Computed values

At the r²SCAN level, Co3Ni (P21/m) shows a nickel electric field gradient (V_zz) of -0.65 ×10²¹ V/m², an asymmetry parameter of the electric field gradient at Ni of 0.03, a modulus of the nickel nuclear quadrupole coupling e²Qq/h of 2.56 MHz and a highest ν_NQR(Ni) of 1.28 MHz.
According to r²SCAN+rVV10 shifted to the HSE06 gap, rhombohedral HgCdSeS (R3m) has an ordinary index n_o at 589 nm (E ⊥ c) of 2.76 and a refractive index along the c axis at 589 nm of 2.78.
According to r²SCAN, Sr2Zn7F18 (P-1) has a V/N of 12.1 Å³ per atom.
At the r²SCAN+rVV10 level, triclinic C10H18Cl4CuN4 (P-1) shows an electron effective mass at 12° from the b axis of 39 m₀.
According to r²SCAN, hexagonal Gd3Mg3CuGa2 (P-62m) has a Fermi-level density of states of 0.40 per eV per atom.
At the r²SCAN shifted to the HSE06 gap level, trigonal KNaCu2Se2 (P-3m1) shows an ordinary index n_o at 589 nm (E ⊥ c) of 2.80 and a refractive index along the c axis at 589 nm of 2.19.
According to r²SCAN+rVV10, orthorhombic BaIn4Se7 (Pmn2_1) has an effective electron mass in the a direction of 0.16 m₀, a conduction-band effective mass along b of 0.22 m₀ and a m_e* along c of 0.27 m₀.
At the r²SCAN+rVV10 shifted to the HSE06 gap level, Te3Cl2 (P21/c) shows a n (λ = 589 nm, E at 22° to a) of 3.39, a b-axis refractive index at 589 nm of 4.34 and a principal index of refraction at λ = 589 nm with vibration direction 50° from c of 6.26.
At the r²SCAN level, CaYCu2 (Amm2) (remark: metallic, and in good metals electrons carry most of the heat) shows a B/G of 3.23, a longitudinal speed of sound of 3.91 km s⁻¹, a transverse elastic wave velocity v_t of 1.83 km s⁻¹, an average sound velocity of 2.06 km s⁻¹, a characteristic Debye temperature Θ of 218 K and a minimal lattice thermal conductivity (k_min) of 0.53 W m⁻¹ K⁻¹.
At the r²SCAN level, Ca3Pd9B2Bi (P-3m1) shows a CIELAB lightness L* of 79, a CIE 1976 a* coordinate of -2, a colour coordinate b* of 9 and a C* of 9.
According to r²SCAN, cubic Mg3Ni2Si (Fd-3m) has a stiffness coefficient c11 of 198 GPa, a stiffness coefficient c12 of 47.9 GPa and a stiffness coefficient c44 of 66.2 GPa.
According to r²SCAN+rVV10, Ba2SiSe4 (P21/m) has a bulk elastic modulus of 32 GPa.